Computed values

## Y5TeSe5(010) surface (space group C2/m), 8.6 Å thick layer
TM results
remark: doubtful: it includes the strain energy of another functional's geometry
surface energy σ: 0.53 J/m^2

## Cu3Au-type CrPt3(111) surface, 8.9 Å thick layer
HSE06 results
remark: doubtful: it includes the strain energy of another functional's geometry
surface energy σ: 1.67 J/m^2

## Ba2InO4(001) surface (space group I4/mmm), 13.2 Å thick layer
SG4 results
remark: doubtful: it includes the strain energy of another functional's geometry
surface energy σ: 0.51 J/m^2

## InGa2Al2P5(010) surface (space group Cm), 7.8 Å thick layer
r²SCAN results
surface energy σ: 0.89 J/m^2

## RbKCd2As2(11-20) surface (space group P-3m1), 4.5 Å thick layer
HSE06 results
surface energy σ: 0.34 J/m^2

## FePt3 (space group I4/mmm), (100) surface, 7.7 Å film
PBEsol results
surface energy σ: 2.33 J/m^2

## TaW2Mo(110) surface (space group P4mm), 6.7 Å thick layer
SG4 results
remark: doubtful: it includes the strain energy of another functional's geometry
surface energy σ: 3.54 J/m^2

## MgTi2Ga2(101) surface (space group P4/mbm), 9.2 Å thick layer
r²SCAN results
surface energy σ: 1.86 J/m^2

## ZrPt7Si2(100) surface (space group I4/mmm), 7.9 Å thick layer
HSE06 results
remark: doubtful: it includes the strain energy of another functional's geometry
surface energy σ: 2.01 J/m^2

## ScNbB3(001) surface (space group Cmcm), 9.3 Å thick layer
HSE06 results
remark: doubtful: it includes the strain energy of another functional's geometry
surface energy σ: 3.48 J/m^2

## MgNi2H3(110) surface (space group Cmce), 6.0 Å thick layer
PBEsol results
surface energy σ: 1.24 J/m^2

## Pt7ZnSi2(100) surface (space group I4/mmm), 7.9 Å thick layer
MACE-MPA-0 (machine-learned potential) results
surface energy σ: 1.68 J/m^2

## Zr3FeAl3Si2(10-10) surface (space group P-62m), 22.8 Å thick layer
vdW-DF3-opt2 results
remark: doubtful: it includes the strain energy of another functional's geometry
surface energy σ: 1.73 J/m^2

## L12 titanium trialuminide(111) surface, 6.8 Å thick layer
MS-PBEl results
remark: doubtful: it includes the strain energy of another functional's geometry
surface energy σ: 1.09 J/m^2

## Bi2S2Se(010) surface (space group Immm), 11.1 Å thick layer
r²SCAN results
surface energy σ: 0.17 J/m^2

## La3AuGa2(110) surface (space group P4/mmm), 5.3 Å thick layer
r²SCAN results
surface energy σ: 0.82 J/m^2

## AuCu2InSn4 (space group P-3m1), (11-20) surface, 10.8 Å film
PBEsol results
surface energy σ: 0.69 J/m^2

## Pd3Ag(0001) surface (space group P63/mmc), 9.1 Å thick layer
EAM (force field) results
surface energy σ: 1.35 J/m^2

## CoNi2(001) surface (space group I41/amd), 10.3 Å thick layer
r²SCAN results
surface energy σ: 2.51 J/m^2

## YNiCu(100) surface (space group Pmma), 10.0 Å thick layer
PBEsol results
surface energy σ: 1.58 J/m^2

## Mg2ScZn (space group P4mm), (110) surface, 8.9 Å film
HSE06 results
remark: doubtful: it includes the strain energy of another functional's geometry
surface energy σ: 0.96 J/m^2

## BaGa2Ge2(100) surface (space group Cmcm), 8.8 Å thick layer
HSEsol results
remark: doubtful: it includes the strain energy of another functional's geometry
surface energy σ: 0.77 J/m^2

## Nb4AlC2As(11-20) surface (space group P-6m2), 6.4 Å thick layer
HSE12s results
remark: doubtful: it includes the strain energy of another functional's geometry
surface energy σ: 2.58 J/m^2

## Ta8W(100) surface (space group I4/mmm), 4.9 Å thick layer
HSE06 results
remark: doubtful: it includes the strain energy of another functional's geometry
surface energy σ: 2.71 J/m^2